EAM (force field) predicts that the (100) surface of Ni4Cu3Al in I4/mmm (3.6 Å film) has a surface energy of 1.63 J/m2.
PBEsol predicts that S_N in hexagonal Mo2CrCN2 in P-6m2, #187 (site fraction 1/8) has a density of states within about 0.4 eV of the Fermi level of 0.547 states/eV per atom, a spin polarisation near the Fermi level of 7.04 %, a net spin moment of the cell of 0.197 μB and a largest spin moment on one atom of 1.591 μB.
HSE06 predicts that the (001) facet of monoclinic AgSr2 in C2/m, #12 (15.0 Å thick film) has a density of states within about 0.2 eV of the Fermi level of 0.680 states/eV per atom.
OFR2 predicts that La_Mo in trigonal MoN (molybdenum mononitride) in P3m1, #156 (site fraction 1/18) has a density of states within about 0.4 eV of the Fermi level of 0.497 states/eV per atom.